ordered Ge₀.₂₅Si₀.₇₅O₂ (#150)
functional: MACE-MPA-0 (machine-learned potential)
energy relative to the ordered P3 structure: -0.048 meV/atom